Calculated properties

* ZrSnC2 (space group P-4m2): PBE energy of mixing from ZrC and SnC in the F-43m structure 100.9 meV/atom